First-principles data

According to RPA@r2SCAN, RuWO4 in I4_1md, no. 109 has a formation energy of -1.65 eV per atom.

At the HSE06 level, Hf3TeSe8 in R-3m, no. 166 (remark: doubtful: it includes the strain energy of another functional's geometry) shows a formation energy of -1.12 eV per atom.

At the optB88-vdW level, ScGa2AlN4 in P-4m2 shows a formation energy of -1.13 eV per atom.

At the HSE06 level, Ti2NbC2 in C2/c (remark: doubtful: it includes the strain energy of another functional's geometry) shows a formation energy of -0.83 eV per atom.

According to PBEsol+D3(BJ), In4CN2O in I-42m (remark: doubtful: it includes the strain energy of another functional's geometry) has a formation energy of -0.10 eV per atom.

According to LAK, Hf2Ti2P in P-3m1, no. 164 has a formation energy of -0.34 eV per atom.

At the MACE-MPA-0 (machine-learned potential) level, TaNiCuAl in F-43m, no. 216 shows a formation energy of -0.28 eV per atom.

At the optB88-vdW level, Sc2RuZn2 in I4/mmm, no. 139 (remark: doubtful: it includes the strain energy of another functional's geometry) shows a formation energy of -0.47 eV per atom.

At the optB88-vdW level, SnGeIn2S5 in R3m, no. 160 shows a formation energy of -0.65 eV per atom.

At the PET-OMAD-S (machine-learned potential) level, Al5P2As2Sb in R3m, no. 160 shows a formation energy of -0.39 eV per atom.

At the r2SCAN level, AgGaS2 in R3m shows a formation energy of -0.48 eV per atom. When AgGaS2 (I-42d) is measured, the formation enthalpy is -302.8 kJ/mol (298 K, EMF).

At the LDA level, Zn8S6SeTe in R3m (remark: doubtful: it includes the strain energy of another functional's geometry) shows a formation energy of -0.80 eV per atom.

At the rev-vdW-DF2 level, Ti2TaSn in Cmcm, no. 63 shows a formation energy of -0.20 eV per atom.

According to PBEsol, CsAuH3 in I4/mmm, no. 139 has a formation energy of -0.23 eV per atom.

According to HSE06+D3(BJ), Pt3SeS5 in R3 (remark: doubtful: it relaxed to a cell whose proportions differ from the given one's by over 8%) has a formation energy of -0.53 eV per atom.

At the HSE06 level, Mg4LaCd in P4/mmm shows a formation energy of -0.10 eV per atom.